At the PBE+D3(BJ) level, trigonal ordered NbW0.5Mo0.5S4 (space group P3m1) (under biaxial strain of +3% in the (0001) plane, other dimensions fixed) shows an energy relative to the unstrained cell of 24.59 meV/atom and a mean in-plane stress, positive in tension of 7.205 GPa.